r2SCAN+rVV10 run on vacuum-separated ZrO₂ (001) slab containing 6 cation planes and constructed from the non-centrosymmetric orthorhombic structure (space group Pca2_1), polar axis along c, 1×2 supercell (53 Å²) with 2 OH⁻ adsorbed on the positive surface and 2 H⁺ on the negative surface, 2 Lu substituting for Zr and 1 oxygen vacancy, dopants in the outermost cation layer of the negative polar surface (remark: not checked against measurements) finished: solution energy (taking up bixbyite Lu2O3 and giving off monoclinic ZrO2) = -0.149 eV per Lu